At the r²SCAN level, a (011̄8)-oriented Ge₃Te₄ surface (space group R3̄m) shows a surface energy per unit area of 0.16 J/m2.
According to r²SCAN, the (10-10) surface of Ca4IrO6 (space group R-3c) has a surface energy per unit area of 1.15 J/m2.
According to r²SCAN+rVV10, the (110) surface of chalcopyrite CuInSe2 (space group I-42d) has a surface energy per unit area of 0.54 J/m2.
At the r²SCAN level, a (011̄5)-oriented ErNi₃Al₉ surface (space group R32) (spin-paired calculation) shows a surface energy per unit area of 1.83 J/m2.
At the r²SCAN+rVV10 level, the (011) surface of K3In4Bi4 (space group Immm) shows a surface energy per unit area of 0.42 J/m2.
At the r²SCAN level, a (201)-oriented GaCrO₃ surface (space group C2/c) shows a surface energy per unit area of 1.37 J/m2.
At the r²SCAN+D4 level, a (001)-oriented Nb₂Te surface (space group P4/nmm) shows a surface energy per unit area of 0.20 J/m2.
At the r²SCAN level, a (21̄1̄3)-oriented Mo₃Se₄ surface (space group R3̄) shows a surface energy per unit area of 0.40 J/m2.
At the r²SCAN level, a (101)-oriented AgPtO₂ surface (space group P2/m) shows a surface energy per unit area of 1.16 J/m2.
According to r²SCAN+rVV10, the (10-12) surface of CaIn2Sb2 (space group P63/mmc) has a surface energy per unit area of 0.72 J/m2.
At the r²SCAN+U level, a (001)-oriented Ag₂CdO₄ surface (space group I4₁/amd) shows a surface energy per unit area of 0.50 J/m2.
At the r²SCAN level, the (11-1) surface of NaLa5Mg4W4O24 (space group Cm) shows a surface energy per unit area of 1.07 J/m2.